First-principles data

r2SCAN+U predicts that Cr2LuO8Y (I-4m2, no. 119) has a capacity on filling it with Li of 105 mAh/g and a mean voltage of filling it with Li of 2.74 V.
derived from the filling of voids (a learned potential's choice of filling) predicts that yavapaiite-type BaMoO8P2 has a capacity on filling it with Li of 62 mAh/g.
derived from the filling of voids (a learned potential's choice of filling) predicts that CaFeF6 (Cc) (element: Li) has a capacity on filling it with Li of 124 mAh/g.
r2SCAN+U gives Cr2O7V (P-1, no. 2) a capacity on filling it with Li of 98 mAh/g and a mean voltage of filling it with Li of 3.25 V.
r2SCAN+U predicts that CuNi4O8 (Cm, no. 8) has a capacity on filling it with Li of 122 mAh/g and a mean voltage of filling it with Li of 3.61 V.
r2SCAN+U gives F6IrNi (R-3, no. 148) a capacity on filling it with Li of 72 mAh/g and a mean voltage of filling it with Li of 3.94 V.
r2SCAN+U gives NiCrO4 (nickel(II) chromate) (Cmcm, no. 63) a capacity on filling it with Li of 148 mAh/g and a mean voltage of filling it with Li of 3.00 V.
derived from the filling of voids (a learned potential's choice of filling) predicts that LiO4Ti2 (R-3m, no. 166) (element: Li) has a capacity on filling it with Li of 154 mAh/g.
r2SCAN+U gives GdMnO4 (I41/amd, no. 141) a capacity on filling it with Li of 95 mAh/g and a mean voltage of filling it with Li of 2.90 V.
derived from the filling of voids (a learned potential's choice of filling) gives Cr8O21 (P1) (element: Li) a capacity on filling it with Li of 35 mAh/g.
derived from the filling of voids (a learned potential's choice of filling) predicts that Li2NiMn2TiO8 (C2/m) has a capacity on filling it with Li of 144 mAh/g.
r2SCAN gives M-gadolinium orthoniobate a capacity on filling it with Li of 83 mAh/g, a mean voltage of filling it with Li of 0.19 V and a largest strain on filling it with Li of 14.5 %.
derived from the filling of voids (a learned potential's choice of filling) gives O7P2V (P21, no. 4) (element: Li) a capacity on filling it with Li of 116 mAh/g.
derived from the filling of voids (a learned potential's choice of filling) predicts that FeNb2O6 (ferrous niobate) (P1, no. 1) (element: Li) has a capacity on filling it with Li of 78 mAh/g.
derived from the filling of voids (a learned potential's choice of filling) gives MnO2 (manganese(IV) oxide) (R-3m, no. 166) (element: Li) a capacity on filling it with Li of 285 mAh/g.
r2SCAN+U gives Cu2Mn3O8 (C2/m, no. 12) a capacity on filling it with Li of 63 mAh/g and a mean voltage of filling it with Li of 2.94 V.
derived from the filling of voids (a learned potential's choice of filling) predicts that Gd2LiMoO6 (P-1, no. 2) (element: Li) has a capacity on filling it with Li of 52 mAh/g.